First-principles data

[HSE06] cubic InCuAgSc in F-43m, no. 216, +1% biaxial strain in the (001) plane: volume per atom = 18.1 Å³/atom
[r²SCAN] hexagonal BiBaRb in P63/mmc, no. 194: volume per atom = 42.5 Å³/atom
[GFN1-xTB (tight binding)] tetragonal Ga3PAs2 in I-4m2, no. 119: volume per atom = 23.5 Å³/atom
[SCAN] tetragonal Al2B3N5 in I-4m2, no. 119: volume per atom = 7.5 Å³/atom
[r²SCAN] monoclinic AuCuTlRbI4 in C2, no. 5, +0.5% uniaxial strain along [100]: volume per atom = 40.0 Å³/atom
[PBEsol+D3(BJ)] tetragonal ordered AlP0.2As0.8 in I-4m2, no. 119: volume per atom = 21.8 Å³/atom
[MACE-MPA-0 (machine-learned potential)] ScZrRuZn in F-43m: volume per atom = 17.7 Å³/atom
[TM] cubic AlNiNb in F-43m, no. 216: volume per atom = 15.6 Å³/atom